Within vdW-DF-cx, beta-GaS is found to have a theoretical density of 3.91 g/cm^3 and an energy above the convex hull of competing phases of -85 meV atom⁻¹. As measured, GaS (P63/mmc) has a density of 3.86 g/cm³ (298 K). Within r²SCAN+rVV10, La5RhTe4 (Pccm) (no spin) is found to have a heat of formation of -1.59 eV per atom.